Computed values

H2O* → OH* + H* on Mo(110) already carrying 10.7 × 10¹⁴ O adatoms/cm², slab area 1.12 × 10⁻¹⁴ cm² per cell by rev-vdW-DF2 (remark: this method missed its lab check on clean surfaces' barriers; the layer rearranges into a lower form than its reference; the layer has a lower arrangement that the search missed; counts from the reactant's rearranged layer) -> energy barrier for the surface reaction from the adsorbed initial state 0.76 eV, Ea,rev (from separately adsorbed products) 1.76 eV
the reaction Mo((CH3)3CN)2(N(CH3)2)2* → Mo((CH3)3CN)(N(CH3)2)2* + (CH3)3CN* on Si-terminated tetragonal MoSi2(112) precovered with 15.7 Si per nm², 1.65 nm² cell by optB88-vdW//rev-vdW-DF2 (remark: the same calculation in rev-vdW-DF2 missed its lab check on clean surfaces' barriers; the surface itself rearranges; the layer rearranges into a lower form than its reference; the search may have missed a lower arrangement of the layer; the layer is metastable; only an estimate, as no saddle converged) -> energy barrier for the surface reaction from the adsorbed initial state 1.26 eV, transition-state energy referenced to the vapor-phase reactant -2.12 eV